| formula | symmetry | case | functional | remark | calculated band gap [eV] |
|---|---|---|---|---|---|
| Co2PdAl3 | P4/mmm, tetragonal | (110) facet, 5.9 Å thin film | GAM | - | 0.00 |
| Co2AgCu | I4/mmm, tetragonal | (100) facet, 7.1 Å thin film | HISS | - | 0.00 |
| Ca4AuSnN2 | Amm2, orthorhombic | (110) facet, 4.3 Å thin film | r2SCAN meta-GGA | - | 0.00 |
| LaNi2In | R-3m, rhombohedral | (11-20) facet, 8.8 Å thin film | r2SCAN meta-GGA | - | 0.00 |
| MgSnZn2O4 | Cm | (010) surface, 5.0 Å film | HSE12 | - | 3.27 |
| Ag2H2F5 | Immm | (010) surface, 7.2 Å film | HSE03 | - | 0.00 |
| ordered Cd0.5Hg0.5O | R-3m, rhombohedral | - | HSE06 hybrid DFT | - | 1.88 |
| Cu2CdGeS3Te | Cm, monoclinic | - | r2SCAN-L | - | 0.41 |
| AuCu3Al2 | I41/amd | - | DFT (PBEsol) | - | 0.00 |
| ordered In0.5Al0.5Se | C2/c, monoclinic | (001) facet, 9.8 Å thin film | TASK | - | 2.36 |
| InGeTe2 | R-3m | (11-20) surface, 4.3 Å film | DFT-LDA | - | 0.00 |
| Sn2BiSbSe2S3 | Cm, monoclinic | - | r2SCAN meta-GGA | - | 0.00 |
| Ca2CrNbO6 | P21/c | - | r2SCAN meta-GGA | not the ground state | 1.84 |
| MgPt2Ni | I4/mmm | (100) surface, 3.9 Å film | HSE06 hybrid DFT | - | 0.00 |
| Ti3Cr2N5 | Immm, orthorhombic | (001) facet, 21.9 Å thin film | DFT (PBEsol) | - | 0.00 |
| TiVC2 | - | slab model of the (11-20) surface, roughly 7 angstroms thick, using the ordered phase's crystallographic axes, outermost vanadium atoms replaced by chromium | r2SCAN meta-GGA | - | 0.00 |